Computed values

- (2×1)-reconstructed Si0.5Ge0.5(100) surface with one H bonded to each dimer atom and 3.3 HF per nm² added afterward, recoil ejection of H from the surface, primary knock-on atom H, 1.79 Å deeper than the outermost atom, 1 H–Ge bond to the slab, directed along the normal toward vacuum, 1.22 nm² cell, 0 K: r²SCAN (remark: on a coarse k-mesh that may miss the band edges) calculated pre-recoil slab bandgap 1.88 eV
- lead telluride (PbTe) (Fm-3m), (111) slab, 18.9 Å thick slab, stepped cut, 4.62 × 8.00 Å surface cell: r²SCAN (remark: may depend on the slab's thickness; on a k-mesh that may miss the band edges) calculated slab bandgap with surface states 1.05 eV